Simulation summary

* Co/Si-terminated CoSi<sub>2</sub>(110) with adsorbed CH<sub>2</sub>NH: r2SCAN+rVV10//rev-vdW-DF2 (remark: the same calculation in rev-vdW-DF2 missed its lab check on binding energies) harmonic-oscillator adsorption free energy at 10 Pa, 200 °C -0.85 eV, harmonic-oscillator adsorption free energy at 10 Pa, 300 °C -0.59 eV, harmonic-oscillator adsorption free energy at 10 Pa, 400 °C -0.33 eV